DFT results

Task: estimate the r2SCAN result for a recoiling S atom in MoS2 (2H polytype, bonded to 3 Mo, 150-atom cell at 0 K, at r2SCAN+rVV10's lattice, kicked along [-1 0.24 0.76 0.03], 38° from pointing at a bonded neighbour, on a line that passes 0.9 Å from the S atom 3.0 Å ahead, one trajectory after a recoil of 18.8 eV) (remark: not checked against measurements).
Answer: max. PE over trajectory frames (perfect lattice taken as zero) 14.94 eV

Q: What does HSE06 on r2SCAN geometries give for a knocked-on tungsten atom in WSe2 (2H polytype, bonded to 6 Se, 150-atom cell at 0 K, at r2SCAN+rVV10's lattice, kicked about 3° off [-1010], 38° from pointing at a bonded neighbour, on a line that passes 1.6 Å from the W atom 2.9 Å ahead, one trajectory after a recoil of 42.8 eV) (remark: not checked against measurements)?
A: The max. PE over trajectory frames (perfect lattice taken as zero) is 32.94 eV.

Q: What does PBEsol on r2SCAN geometries give for a recoiling N atom in GaN [P63mc] (wurtzite structure, bonded to 4 Ga, 192-atom cell at 0 K, kicked along [-1 0.57 0.43 0.55], 33° from pointing at a bonded neighbour, on a line that passes 1.1 Å from the Ga atom 1.6 Å ahead, one trajectory after a recoil of 17.2 eV) (remark: not checked against measurements)?
A: The max. PE over trajectory frames (perfect lattice taken as zero) is 12.86 eV.

Task: estimate the r2SCAN molecular dynamics result for a knocked-on nitrogen atom in BN (hexagonal BN structure, bonded to 3 B, 192-atom cell at 0 K, at r2SCAN+rVV10's lattice, kicked along [1 -0.27 -0.73 -0.74], 64° from pointing at a bonded neighbour, on a line that passes 0.7 Å from the B atom 4.0 Å ahead, one trajectory after a recoil of 29.7 eV).
Answer: E_pot(t = 2.78 fs) − E_pot(perfect crystal) 2.95 eV, E_pot(t = 3.91 fs) − E_pot(perfect crystal) 4.68 eV, E_pot(t = 5.08 fs) − E_pot(perfect crystal) 6.40 eV, E_pot(t = 8.18 fs) − E_pot(perfect crystal) 10.84 eV, E_pot(t = 11.67 fs) − E_pot(perfect crystal) 13.95 eV and E_pot(t = 17.34 fs) − E_pot(perfect crystal) 18.00 eV

Q: What does PBEsol on r2SCAN geometries give for a recoiling Si atom in Si2N2O (sinoite structure, axes c < b < a, bonded to 3 N and 1 O, 200-atom cell at 0 K, kicked about 3° off [001], 12° from pointing at a bonded neighbour, on a line that passes 0.2 Å from the Si atom 4.8 Å ahead, one trajectory after a recoil of 22.6 eV) (remark: not checked against measurements)?
A: The max. PE over trajectory frames (perfect lattice taken as zero) is 15.20 eV.

Task: estimate the r2SCAN molecular dynamics result for a knocked-on aluminum atom in AlSb [F-43m, #216] (bonded to 4 Sb, 144-atom cell at 0 K, kicked along [0.27 -0.77 1], 48° from pointing at a bonded neighbour, on a line that passes 1.1 Å from the Al atom 4.2 Å ahead, one trajectory after a recoil of 9.95 eV).
Answer: E_pot(t = 405.86 fs) − E_pot(perfect crystal) 7.05 eV and E_pot(t = 610.39 fs) − E_pot(perfect crystal) 6.52 eV

Q: What does HSE06 on r2SCAN geometries give for a recoiling P atom in InP [F-43m] (bonded to 4 In, 144-atom cell at 0 K, kicked about 3° off [110], 33° from pointing at a bonded neighbour, on a line that passes 0.2 Å from the P atom 4.2 Å ahead, one trajectory after a recoil of 17.2 eV) (remark: not checked against measurements)?
A: The max. PE over trajectory frames (perfect lattice taken as zero) is 13.54 eV.

Q: What does RPBE on r2SCAN geometries give for a knocked-on oxygen atom in SiO2 (α-quartz structure, bonded to 2 Si, 180-atom cell at 0 K, kicked about 3° off [10-10], 28° from pointing at a bonded neighbour, on a line that passes 0.8 Å from the Si atom 1.4 Å ahead, one trajectory after a recoil of 35.7 eV) (remark: not checked against measurements)?
A: The max. PE over trajectory frames (perfect lattice taken as zero) is 23.40 eV.

Q: What does HSE06 on r2SCAN geometries give for a knocked-on arsenic atom in AlAs [F-43m, #216] (bonded to 4 Al, 144-atom cell at 0 K, kicked along [0.32 -0.48 1], 26° from pointing at a bonded neighbour, on a line that passes 1.1 Å from the Al atom 2.2 Å ahead, one trajectory after a recoil of 18.8 eV) (remark: not checked against measurements)?
A: The max. PE over trajectory frames (perfect lattice taken as zero) is 15.68 eV.

Task: estimate the HSE06 on r2SCAN geometries result for a knocked-on gallium atom in GaP [F-43m, #216] (bonded to 4 P, 144-atom cell at 0 K, kicked about 3° off [-1-1-1], 68° from pointing at a bonded neighbour, on a line that passes 2.1 Å from the P atom 4.0 Å ahead, one trajectory after a recoil of 9.95 eV) (remark: not checked against measurements).
Answer: max. PE over trajectory frames (perfect lattice taken as zero) 9.02 eV

Task: estimate the RPBE on r2SCAN geometries result for a knocked-on tungsten atom in WS2 (2H polytype, bonded to 6 S, 150-atom cell at 0 K, at r2SCAN+rVV10's lattice, kicked about 3° off [10-10], 65° from pointing at a bonded neighbour, on a line that passes 1.4 Å from the W atom 2.8 Å ahead, one trajectory after a recoil of 35.7 eV) (remark: not checked against measurements).
Answer: max. PE over trajectory frames (perfect lattice taken as zero) 27.23 eV